Simulation summary

Crystal; Case; Method; Remark; Result
the reaction AlH(CH3)I* → AlHI* + CH3* on Al-terminated Al3Ti(110); -; harmonic transition-state theory on rev-vdW-DF2; this method missed its lab check on barriers; "log10 of the forward rate constant in s⁻¹ at 200 °C 7.7; log10 of the forward rate constant in s⁻¹ at 300 °C 8.4; log10 of the forward rate constant in s⁻¹ at 400 °C 9.0; log10(k_rev/s⁻¹) at 300 °C, per site at unit coverages 12.0; log10 of the reactive sticking coefficient at 300 °C 0.0"
amorphous Al2O3 surface with an OH density of 7.2 nm⁻²; inhibitor layer of imidazole (bound by imidazole → imidazole*), 1.11 nm² cell; r²SCAN+rVV10; "this method missed its lab check on layers' densities and losses; one more molecule would fit; one patch of a glass that a learned potential made; the slab has a lower form"; "stepwise reaction energy per added molecule for a coverage increase from 0.9 to 1.8 molecules/nm² -1.07 eV; stepwise reaction energy per added molecule for a coverage increase from 1.8 to 2.7 molecules/nm² -0.68 eV"
amorphous Ga2O3; "Ga atom (neighbours O at 1.77, 1.82, 1.85 and 1.88 Å; nearest metal Ga at 2.75 Å; 4.29 Å from the defect) at an O vacancy holding one H (charge 0; as H on metal; the missing O was bonded to 3 Ga; nearest metals Ga at 1.8 Å, Ga at 1.9 Å, Ga at 2.1 Å, Ga at 3.1 Å and Ga at 3.3 Å)"; HSE06 on r²SCAN geometries; "not checked against measurements; a learned potential made the glass; this method's Ga and In couplings were 30 to 70% too small in two measured radicals; the isotropic part lacks core polarization; this form is never the stable one in HSE06"; "isotropic hyperfine parameter for ⁶⁹Ga 49.4 MHz; ⁶⁹Ga principal hyperfine coupling (smallest in magnitude) 47.2 MHz; intermediate-magnitude principal component of the gallium-69 hyperfine interaction 48.7 MHz; ⁶⁹Ga hyperfine principal value (largest in magnitude) 52.3 MHz"
parallel bilayer of SnS2 on GaS midway between AbbA BcA and AbbA CaB stacking; sites lettered from the bottom, anions in capitals, strained to a common lattice; optB86b-vdW; not checked against measurements; electrostatic potential difference (vacuum above minus vacuum below) -34.7 mV
the product complex of the gas-phase reaction WF6 + Si(OH)(OSiH3)3 → W(OSi(OSiH3)3)F5 + HF; "singlet; second reactant: a molecular model of a lone silanol; surface modeled: silica"; ωB97X-D3(BJ); -; "W-F internuclear distance for the bond broken in going from reactants to products 3.81 angstrom; Mayer bond order (MBO) of the W–F bond cleaved during the reaction 0.03; H-O internuclear distance for the bond broken in going from reactants to products 2.82 angstrom; Mayer bond order (MBO) of the H–O bond cleaved during the reaction 0.00; separation of the tungsten and oxygen atoms between which the reaction forms a bond 1.81 angstrom; Mayer bond order (MBO) of the W–O bond created during the reaction 1.33"
Ne + Re system (two neutral atoms in free space); lowest electronic state found, the interaction energy over the bare nuclei's repulsion; scalar-relativistic r²SCAN; not checked against measurements; "screening function φ(0.6 Å) 0.0331; screening function φ(0.7 Å) 0.0218; screening function φ(0.8 Å) 0.0148"
antipolar orthorhombic Hf0.5Zr0.5O2 (Pbca) with 6.25 cat.% Gd, 6.25 cat.% Sc and charge-compensating oxygen vacancies (3.12% of O sites); stress-free, one quasi-random Hf14Zr14Gd2Sc2O62 cell; r²SCAN+rVV10; -; "effective CN of Sc 6.3; mean bond distance of Sc to its bonded neighbours 2.139 angstrom; effective CN of O 3.4; mean bond distance of O to its bonded neighbours 2.140 angstrom"
Ti(cyclo[CCHCHCHCHCH]) adsorbed on Si-terminated C49-TiSi2(021) (axes a < c < b); -; rev-vdW-DF2; -; "shortest Ti–Si bond length between adsorbate and surface 2.50 angstrom; shortest adsorbate-surface Ti-Ti bond length 2.88 angstrom; shortest C–Si bond length between adsorbate and surface 1.93 angstrom; longest Ti-C bond length in the adsorbate 2.43 angstrom; length of the longest C-C bond within the adsorbed species 1.42 angstrom"